| crystal | system | method | remark | kinetic isotope effect for diffusion, DH/DD, at 100 °C | kinetic isotope effect for diffusion, DH/DD, at 200 °C | kinetic isotope effect for diffusion, DH/DD, at 300 °C | kinetic isotope effect for diffusion, DH/DD, at 400 °C |
|---|---|---|---|---|---|---|---|
| a-In-Mg-O (In:Mg = 5:1) containing an H_i defect | 145-atom cell, configuration 1 | r2SCAN + transition-state theory | a learned potential made the glass; not checked against measurements | 2.1 | 1.7 | 1.6 | 1.5 |
| interstitial H in amorphous In-W-Zn oxide (In:W:Zn = 3:1:2) | 155-atom sample no. 5 | r2SCAN + transition-state theory | a learned potential made the glass; not checked against measurements | 1.6 | 1.5 | 1.5 | 1.5 |
| H_i in amorphous InGaZnO4 with a low mass density of 4.75 g/cm³ | 168-atom cell, configuration 8 | r2SCAN + transition-state theory | a learned potential made the glass; not checked against measurements | 2.0 | 1.6 | 1.5 | 1.4 |